Calculated properties

crystal  case  method  remark  result
atomic O adsorbed on fluorinated MgO(111), with 13.1 bridging F per nm²  surface concentration 1.09E14 cm-2  RPBE-D3//r²SCAN+rVV10  not checked against measurements; a bond of the surface opens  E<sub>ad</sub> (negative values indicate attraction to the surface) -0.48 eV; adsorption energy using one-half the total energy of free O<sub>2</sub> as the zero 2.42 eV
tBuNH2 adsorbed on Si(100)-(2×1), with one Cl on each dimer atom  molecularly adsorbed at 0.85 per nm²  HSE06-D3//r²SCAN+rVV10  not checked against measurements; at best metastable, as a reacted form is lower in r2SCAN+rVV10  E<sub>ad</sub> (negative values indicate attraction to the surface) -0.30 eV